CuMnS2 [C2/m] by the study of a magnetic slab (r2SCAN) → theoretical band gap of the semiconducting spin channel at the surface 1.13 eV